Simulation summary

Ga2 S6 Si1 Sn1 [No. 1] by r2SCAN+rVV10 (remark: without LO-TO splitting) => highest phonon wavenumber at q = 0 (without LO–TO splitting) 576 cm^-1
Ag1 Br3 Cd1 [No. 161] by hybrid DFT (HSE06) => formation energy from the elements -0.8 eV/atom
Ge1 Lu1 Na1 [No. 216] by DFT (r2SCAN) => volumetric mass density 5.82 g/cm³, energy above the lowest-energy combination of other phases 187 meV atom⁻¹, cohesive energy of the solid 3.49 eV/atom
Cs2 Nb3 O12 Tc1 [No. 160] by DFT (r2SCAN) => volumetric mass density 4.80 g/cm³, energy above the lowest-energy combination of other phases 45 meV atom⁻¹, cohesive energy of the solid 5.87 eV/atom
Li2 Na1 P1 S4 [No. 121], temperature: 300 by Boltzmann equation in PET-MAD, on a structure that the potential relaxed and DFT didn't => isotropic average of the lattice thermal conductivity κl at 300 K from MLP-based BTE calculations 1.25 W m⁻¹ K⁻¹, MLIP-BTE lattice thermal conductivity κL in the best-conducting direction at 300 K 1.42 W m⁻¹ K⁻¹, lowest principal lattice thermal conductivity (LTC) at 300 K from a phonon BTE calculation with a machine learning potential (MLP) 0.90 W m⁻¹ K⁻¹, ratio of κL along the most conductive direction to that along the least conductive at 300 K (Boltzmann transport, ML interatomic potential) 1.57, average isotopically pure lattice thermal conductivity at 300 K (BTE, machine-learning potential) 1.26 W m⁻¹ K⁻¹, average phonon linewidth as a percentage of frequency at 300 K from a BTE calculation with a machine learning potential (MLP) 7.3 %
Cd6 P2 Sb4 Sr3 [No. 12] by r2SCAN+rVV10 => formation energy from the elements -0.7 eV/atom
Ga2S3 (digallium trisulfide) [No. 5] by r2SCAN+rVV10 => formation energy from the elements -0.8 eV/atom [experiment: Ga2S3 (Cc): formation enthalpy -122.8 kcal/mol (298 K)]
In8 Ir1 Y2 [No. 123] by DFT (r2SCAN) => net spin moment 0.0 μB per atom
Ga1 Mg2 O6 Sb1 [No. 146] by a calculation of effective masses (r2SCAN on HSE06's structure, without spin-orbit coupling) => smallest principal effective mass of holes 3.04 m_e, largest principal effective mass of holes 3.74 m_e, energy separation between the highest and second-highest valence bands at the VBM k-point 0.17 eV, closest approach in energy of the next band to the lowest conduction band in the vicinity of the CBM 4.40 eV, closest approach in energy of the top valence band to the next lower band around the VBM 0.03 eV
Br1 F1 Sn1 [No. 40] by r2SCAN, static, by perturbation theory => static Kurtz–Perry effective NLO coefficient dKP 8.20 pm/V, maximum static SHG coefficient for parallel polarizations 12.96 pm/V
Ba1 O6 Pb1 Sn2 [No. 146] by a calculation of effective masses (r2SCAN on HSE06's structure, without spin-orbit coupling) => avg. mh* 2.57 m_e, DOS effective mass of electrons mde 0.53 m_e, lightest principal electron mass 0.54 m_e, largest principal value of the conduction-band effective mass tensor 0.54 m_e, interband spacing to the next-higher band at the electron band edge 1.88 eV, m*_DOS,h 7.19 m_e
Bi2 In1 Na1 O6 [No. 146] by DFT (r2SCAN) => net spin moment 0.0 μB per atom
C54 TiGe2 [Fddd] by linear response in r2SCAN => electron-phonon mass enhancement parameter λ 0.30
F2 Mn1 Na3 O4 [No. 5] by r2SCAN+rVV10 => formation energy from the elements -2.0 eV/atom
Rb2BeTiO4 [F-43m] by hybrid DFT (HSE06) => calculated min. direct gap 5.34 eV
Na6 O5 Sn1 [No. 107] by hybrid DFT (HSE06) => V/N 13 Å³/atom